Simulation summary

clean Si(001)-2×1, with its top layer of Ge, reaction S (adatom) + Ge (top layer) → S (top layer) + Ge (adatom) (incorporation of an adatom), 2.36 nm² cell | r2SCAN+rVV10 | mean length of the S atom's bonds to the host (as an adatom): 2.27 Å | mean length of the S atom's bonds to the host (in the top layer): 2.38 Å
H-terminated Si(001)-(2×1), neutral S atom on Si's site, 2.36 nm² cell | r2SCAN+rVV10 | mean length of the S atom's bonds to the host (in the third atomic layer (between the dimer rows)): 2.32 Å | mean length of the S atom's bonds to the host (in the fourth atomic layer (between the dimer rows)): 2.49 Å | mean length of the S atom's bonds to the host (in the fourth atomic layer (under a dimer row)): 2.43 Å | mean distance from sulfur in the sixth atomic layer to its bonded host neighbours: 2.46 Å | mean length of the S atom's bonds to the host (in the ninth atomic layer): 2.46 Å | mean length of the S atom's bonds to the host (in the top atomic layer, without that site's H): 2.32 Å
H-covered 4H-SiC(000-1), neutral S atom on C's site, 0.98 nm² cell | r2SCAN+rVV10 (remark: the dopant has lost some of that site's bonds) | mean length of the S atom's bonds to the host (in the top atomic layer): 2.34 Å